NaNd3GeS7 (P63): theory against experiment

### Density
| source | value | notes |
|---|---|---|
| r2SCAN meta-GGA | 4.67 g/cm³ | calculated |
| HSE06 hybrid DFT | 4.7 g/cm³ | calculated |
| expt. | 4.905 g/cm³ | hexagonal, single crystal, calculated from X-ray cell |